Simulation summary

formula	system	functional	r(Ir–N) of the scissile bond [angstrom]	Ir-N Mayer bond order (bond broken by the reaction)	r(Al–H) of the scissile bond [angstrom]	Al-H Mayer bond order (bond broken by the reaction)	r_Ir–H (bond formed during the reaction) [angstrom]	Mayer bond order of the Ir–H bond formed in the reaction
transition state of the gas-phase ligand exchange Ir(Me-amd)(CO)2 + AlH3 → IrH(CO)2 + AlH2(Me-amd)	singlet path, step 1 of 2; Me-amd: N,N'-dimethylacetamidinate	ωB97X-D3(BJ)	2.15	0.81	1.70	0.69	1.90	0.22